Rb6Au2IBr3 (C2)
functional: DFT-LDA
remark: doubtful
CBM effective mass: 0.58 m0

K2MgZrS4 (P2/m)
functional: vdW-DF3-opt1
CBM effective mass: 0.55 m0

ordered Cs$_{0.5}$Rb$_{0.5}$LiZnS$_{2}$ (C2)
functional: mBEEF
CBM effective mass: 0.34 m0

HfThCl$_{8}$ (I$\bar{4}$m2)
functional: TASK
CBM effective mass: 3.11 m0

Ra2CdSeO6 (Fm-3m)
functional: hybrid DFT (HSE06)
CBM effective mass: 0.21 m0

Rb$_{4}$AuBr$_{3}$ (Cmmm)
functional: DFT (PBEsol)
remark: doubtful
CBM effective mass: 0.59 m0

ordered BeZn$_{1.5}$Cd$_{0.5}$SeTe$_{2}$ (C2)
functional: DFT (PBEsol)
CBM effective mass: 0.13 m0

NaLiAg$_{2}$HfS$_{4}$ (P$\bar{4}$2m)
functional: vdW-DF3-opt1
CBM effective mass: 0.44 m0

LaPbSbO$_{6}$ (P312)
functional: mBJ
CBM effective mass: 0.88 m0

BaCu$_{2}$GeS$_{3}$Se (P1)
functional: vdW-DF-cx
CBM effective mass: 0.48 m0

AgGaSO5 (C2/c)
functional: DFT (PBEsol)
CBM effective mass: 0.40 m0

Cd$_{2}$BeSSe$_{2}$ (P3m1)
functional: DFT (PBEsol)
CBM effective mass: 0.12 m0

B$_{4}$NP$_{3}$ (P3m1)
functional: DFT-LDA
CBM effective mass: 0.37 m0

Ra2AsI (R-3m)
functional: rev-vdW-DF2
remark: doubtful
CBM effective mass: 0.45 m0

GaB$_{4}$As$_{2}$P$_{2}$Sb (P1)
functional: DFT-LDA
remark: doubtful
CBM effective mass: 0.30 m0

Ag$_{2}$ZnBr$_{4}$ (I$\bar{4}$)
functional: HISS+SOC
CBM effective mass: 0.32 m0

Al4Se3SCl4 (P1)
functional: vdW-DF-cx
remark: doubtful
CBM effective mass: 0.46 m0

Li2GeMoN4 (I-4)
functional: DFT (PBEsol)
CBM effective mass: 0.59 m0

ordered WSe$_{1.25}$S$_{0.25}$Te$_{0.5}$ (Cm)
functional: r²SCAN+rVV10
CBM effective mass: 0.45 m0

BaOBr (C2/m)
functional: mBEEF
remark: doubtful
CBM effective mass: 1.25 m0

MgBe4S2Se3 (Imm2)
functional: rVV10
CBM effective mass: 0.42 m0

ordered Cd$_{0.5}$Hg$_{0.25}$Zn$_{0.25}$Te (P$\bar{4}$m2)
functional: DFT (PBEsol)
remark: doubtful: the gap is so narrow that the bands may be inverted
CBM effective mass: 0.03 m0

AuAlSe$_{2}$ (I$\bar{4}$2d)
functional: DFT (r2SCAN)
CBM effective mass: 0.09 m0

Rb$_{2}$HOCl (P2$_{1}$/m)
functional: optPBE-vdW
CBM effective mass: 0.43 m0

Rb$_{3}$AsSe$_{4}$ (I$\bar{4}$3m)
functional: DFT-LDA
CBM effective mass: 0.56 m0

K$_{2}$HfF$_{4}$BrCl (Cm)
functional: DFT (r2SCAN)
remark: doubtful: two programs disagree under PBEsol
CBM effective mass: 3.34 m0

Pb$_{3}$ZnSTe$_{3}$ (R3m)
functional: HLE17
CBM effective mass: 0.20 m0

K4ZnSb2 (R-3m)
functional: vdW-DF-cx
CBM effective mass: 0.23 m0

Cs2GeCl5Br (I4mm)
functional: r²SCAN+D3(BJ)
CBM effective mass: 0.70 m0

potassium trithioantimonate(III) (R3m)
functional: DFT (r2SCAN)
CBM effective mass: 0.81 m0

SrCdSn$_{2}$O$_{6}$ (R3)
functional: r²SCAN+D3(BJ)-ATM
CBM effective mass: 0.27 m0

Ga$_{2}$AlBN$_{4}$ (P3m1)
functional: hybrid DFT (HSE06)
CBM effective mass: 0.32 m0